Simulation summary

According to r2SCAN+SOC, LaPt2Y(010) (space group Amm2, No. 38) (11.5-Å-thick slab) has a work function Φ of 3.16 eV.
At the r2SCAN+D3(BJ)-ATM level, a substitutional Br impurity at the S site (site 3 of 5) in ordered Mg0.125Zn0.875S0.625Se0.375 (space group Cm, No. 8) (1/10 substitution) shows a substitution energy E_sub of 2.24 eV.
At the PET-OMat-S (machine-learned potential) level, La3LuNi4Sn2 (space group Amm2, No. 38) shows a G_Hill of 24.42 GPa, a Young's modulus (Voigt–Reuss–Hill average) of 65.70 GPa, an ω_max(Γ) of the simulation cell of 182.9 cm-1, an energy relative to the composition-weighted average of La2Ni2Sn and Lu2Ni2Sn in their P4/mbm forms of 12.96 meV/atom, a Poisson's ratio νH in the Hill approximation of 0.345 and a polycrystalline longitudinal sound velocity of 3.555 km/s.
At the HSE12 level, the neutral C interstitial in Pd6TaZn (space group P4/mmm, No. 123) (supercell of 32 atoms) shows a DOS within ~0.4 eV of EF of 0.136 states/eV per atom.